- Si$_3$C$_2$Ge(100) surface in No. 44, 6.5 Å thick film: DFT (r2SCAN) E$_{vac}$ − E$_{VBM}$ 5.3 eV
- GaAlNAs in P3m1, (11-20) surface, 7.1 Å film: DFT (PBE) E$_{vac}$ − E$_{VBM}$ 4.9 eV
- rhombohedral aluminium trifluoride(10$\bar{1}$0) surface, 7.1 Å thick film: DFT (PBE) E$_{vac}$ − E$_{VBM}$ 9.8 eV
- MoWSe$_4$ in No. 59, two-dimensional structure, number of layers: 2: hybrid DFT (HSE06) E$_{vac}$ − E$_{VBM}$ 5.4 eV
- C, P substituting for C in a sheet, 1 in 32: DFT (PBE) E$_{vac}$ − E$_{VBM}$ 4.4 eV
- WSeTe in No. 164, two-dimensional structure, number of layers: 1: r²SCAN+D3(BJ) (remark: doubtful) E$_{vac}$ − E$_{VBM}$ 5.5 eV
- AlGaNP(11$\bar{2}$0) surface in No. 156, 3.5 Å thick film: DFT (PBEsol) E$_{vac}$ − E$_{VBM}$ 5.6 eV
- Ga3P2As in Imm2, (010) surface, 17.5 Å film: HSE06@PBE E$_{vac}$ − E$_{VBM}$ 5.5 eV
- cadmium metavanadate(010) surface in No. 12, 5.4 Å thick film: DFT (PBEsol) E$_{vac}$ − E$_{VBM}$ 7.6 eV
- zinc blende SiGe(110) surface, 3.9-Å-thick slab passivated with hydrogen: DFT (PBE) E$_{vac}$ − E$_{VBM}$ 4.8 eV
- diaspore (HAlO$_2$), (010) facet, 7.1 Å thick film: DFT (PBEsol) E$_{vac}$ − E$_{VBM}$ 6.6 eV
- In$_6$PN$_5$(10$\bar{1}$0) surface in No. 157, 16.4 Å thick film: DFT-LDA E$_{vac}$ − E$_{VBM}$ 5.4 eV